Calculated properties

We ran HSE on ordered Hf0.25Zr0.75WN (I4mm) and found that its calculated band gap Eg is 0.0 eV.
When ZnSbO2F (P2_1/m) is calculated with HSE, the calculated band gap Eg is 4.1 eV.
When HfZrSnSe6 (P312) ((0001) in-plane biaxial strain of -0.5%) is calculated with DFT-LDA, the calculated band gap Eg is 0.0 eV.
We ran HSE on VRuGe (P-6m2) (fixed NbRuGe cell) and found that its calculated band gap Eg is 0.0 eV.
When BiAlF6 (R-3) (4 GPa) is calculated with DD-r²SCANH+SOC, the calculated band gap Eg is 8.4 eV.
When AlBNP (Pmm2) (-1.2% uniaxial strain along [001]) is calculated with HSE, the calculated band gap Eg is 0.0 eV.
When Ca2H3Cl (P-3m1) is calculated with r²SCAN, the calculated band gap Eg is 2.1 eV.
We ran HSE12s on infinite-layer SrCuO2 (P4/mmm) and found that its calculated band gap Eg is 0.0 eV. As measured, SrCuO2 (phase not stated) has an optical gap of 1.8 eV.
When D019 Mn3Ge is calculated with LDA+SOC, the calculated band gap Eg is 0.0 eV. In the lab, Mn3Ge (phase not stated) shows a band gap of 0 eV (a metal, no gap).
We ran HSEsol on HfAuAl (P6_3/mmc) and found that its calculated band gap Eg is 0.0 eV.
We ran HSE on Sc2InY2N5 (I4mm) and found that its calculated band gap Eg is 1.3 eV.
We ran HSE on Ge2TiF8 (C2/m) and found that its calculated band gap Eg is 3.8 eV.